Computed values

Formula; Case; Functional; Remark; Result
pristine aluminum (111) substrate; "C atom (bonded to 3 H and N; one of 4 alike) of intact adsorbed SiMe2(NMe2)2, coverage 0.91 per nm²"; PBEsol ΔSCF on r²SCAN+rVV10 geometries; "its lab check passed, but had no case like this; the hole is probably overscreened in this small cell"; C 1s binding energy (referenced to the Fermi level, calibrated to one measured line) 286.31 eV
clean m-ZrO2(-111); "C atom (bonded to 3 H and C; one of 2 alike) of intact adsorbed ZnEt2, coverage 0.75 per nm²"; r²SCAN ΔSCF on r²SCAN+rVV10 geometries; its lab check passed, but had no case like this; BE(C 1s) relative to E_vac of the surface prior to adsorption (single-line experimental calibration) 289.69 eV
SiO2(101) (α-cristobalite, single SiOH: 4.9 nm⁻²); "C atom (in C6H17HfN2S; bonded to 3 H and N; one of 2 alike) of the adsorbed product of the step O-Hf(NEtMe)3* + H2S → O-Hf(NEtMe)2(SH)* + HNEtMe (earlier: Hf(NEtMe)4 binds at O-H and loses NEtMe as HNEtMe), coverage 0.61 per nm²"; PBEsol ΔSCF on r²SCAN+rVV10 geometries; "its lab check passed, but had no case like this; the product may have lower forms"; BE(C 1s) relative to E_vac of the surface prior to adsorption (single-line experimental calibration) 290.58 eV
pristine TiN(100); "C atom (in CH3AlCl; bonded to 3 H and Al) of the adsorbed product of the step AlMe2Cl → AlMeCl* + Me*, coverage 0.86 per nm²"; RPBE ΔSCF on r²SCAN+rVV10 geometries; "its lab check passed, but had no case like this; the program warned about the relaxation's electronic state; the product may have lower forms"; C 1s binding energy (referenced to the Fermi level, calibrated to one measured line) 284.21 eV
β-Si3N4(0001) surface with 6.0 NH2 and 6.0 NH groups per nm²; "C atom (in a molecule with no bond to the surface; bonded to 3 H and N; one of 6 alike) of intact adsorbed SiH(NMe2)3, coverage 0.67 per nm²"; HSE06 ΔSCF on r²SCAN+rVV10 geometries; its lab check passed, but had no case like this; BE(C 1s) relative to E_vac of the surface prior to adsorption (single-line experimental calibration) 290.14 eV
hydroxylated α-Al2O3(0001) termination with 15.3 μ-OH/nm²; "C atom (bonded to 2 H, O and C; C-O 1.40 Å, C-C 1.52 Å) of intact adsorbed Ti(OEt)4, coverage 0.73 per nm²"; r²SCAN ΔSCF on r²SCAN+rVV10 geometries; its lab check passed, but had no case like this; BE(C 1s) relative to E_vac of the surface prior to adsorption (single-line experimental calibration) 291.61 eV
Ru(0001), with a full layer of H in fcc hollows; "C atom (in a molecule with no bond to the surface; bonded to 2 H, C and Al; one of 3 alike) of intact adsorbed AlEt3, coverage 0.99 per nm²"; r²SCAN ΔSCF on r²SCAN+rVV10 geometries; its lab check passed, but had no case like this; C 1s binding energy (referenced to the Fermi level, calibrated to one measured line) 282.78 eV
hydroxylated m-HfO2(-111) slab with 2.3 singly coordinated and 2.3 bridge-bonded OH groups per nm² of surface; "C atom (in C10H14IrO4; bonded to 3 H and C; one of 4 alike) of the adsorbed product of the step O-H* + Ir(acac)3 → O-Ir(acac)2* + Hacac, coverage 0.76 per nm²"; HSE06 ΔSCF on r²SCAN+rVV10 geometries; "its lab check passed, but had no case like this; the product may have lower forms"; BE(C 1s) relative to E_vac of the surface prior to adsorption (single-line experimental calibration) 290.26 eV